Computed values

| formula | system | method | remark | isotropic ¹⁷O hyperfine coupling [MHz] | principal ¹⁷O hyperfine value (smallest in size) [MHz] | principal ¹⁷O hyperfine value (middle in size) [MHz] | principal ¹⁷O hyperfine value (largest in size) [MHz] |
|---|---|---|---|---|---|---|---|
| low-density amorphous InGaZnO₄ (5.24 g/cm³) | O atom (neighbours Ga at 1.81 Å (which has 3 O), Ga at 1.94 Å (5 O), In at 2.11 Å (5 O); 4.58 Å from the defect) at an O vacancy holding one H (charge 0; as H on metal; the missing O was bonded to 1 In and 2 Zn; nearest metals Zn at 1.9 Å, In at 2.4 Å, Zn at 2.9 Å, Ga at 3.1 Å and Ga at 3.4 Å) | LAK on r2SCAN geometries | not checked against measurements; a learned potential made the glass; the structure isn't a minimum in HSE06; this form is never the stable one in HSE06 | -31.8 | -21.0 | -21.3 | -53.2 |
| a-GaZnO (Ga:Zn = 2:1) | O atom (neighbours Ga at 1.79 Å (which has 4 O), Ga at 1.85 Å (3 O), Zn at 1.95 Å (4 O); 2.83 Å from the defect) at an O vacancy holding one H (charge 0; as H on metal; the missing O was bonded to 2 Ga and 1 Zn; nearest metals Ga at 1.8 Å, Ga at 2.1 Å, Zn at 2.4 Å, Ga at 3.6 Å and Ga at 3.6 Å) | r2SCAN meta-GGA | not checked against measurements; a learned potential made the glass; it may ionize in a larger cell; this form is never the stable one in HSE06 | -67.6 | -59.7 | -59.8 | -83.4 |